Calculated properties

We ran r2SCAN with HSE06 band edges on the point defect N_O in Ca3Al2Si3O12 garnet (at the chemical potential limit most favorable to the defect) and found that its defect formation energy at the valence band maximum (q = +3) is -0.30 eV, its defect formation energy at the valence band maximum (q = +2) is -0.45 eV, its defect formation energy at the valence band maximum (q = +1) is 0.59 eV, its defect formation energy at the valence band maximum (q = 0) is 2.28 eV and its defect formation energy at the valence band maximum (q = -1) is 5.53 eV.

We ran r2SCAN with HSE06 band edges on the point defect V_O in orthorhombic O4 Sc1 Ta1 [Pnc2] (4c position, (x, y, z) = (0.19, 0.21, 0.29)) (remark: further charges may be stable) and found that its 300 K emission peak width (FWHM) for capture of a VBM hole by the +1 charge state is 0.65 eV.

We ran PBE0 on Sc_Hf–Ba_Hf in m-HfO2 (remark: the host may rearrange around Ba_Hf–Sc_Hf(-1)) and found that its metastable (−1/−2) charge transition level above the VBM is 2.51 eV.

We ran r2SCAN+rVV10 on the (201) facet of monoclinic Bi1 Te2 [C2/m] (terminated by Te over Te and 2 Te) and found that its specific surface energy is 0.43 J/m2.

We ran r2SCAN+rVV10 with HSE06 band edges on the point defect Se_Cd in cubic ordered CdTe0.875Se0.125 [F-43m] (at (0.13, 0.13, 0.13) on a 16e lattice site) (remark: further charges may be stable) and found that its FWHM at room temperature of the luminescence from electron capture by a centre of charge +1 is 0.37 eV.

When the (11-1) facet of monoclinic Gd1 K1 O8 W2 [C2/c] (terminated by O over K) is calculated with r2SCAN, the specific surface energy is 0.61 J/m2.

We ran HSE06 on the (013) facet of orthorhombic ordered BaTe0.25Se0.5S0.25 [Imma] (terminated by a half-occupied layer of Ba over Te2SeS, from the bulk band edges) and found that its electron affinity is 1.68 eV.

We ran HSE06 on La on Hf's site in HfZrO4 [Pc] (an ordered alloy) (remark: the host may rearrange around La_Hf(+1)) and found that its (+1/0) charge transition level above the VBM is 0.60 eV and its (+1/0) charge transition level below the CBM is 4.99 eV.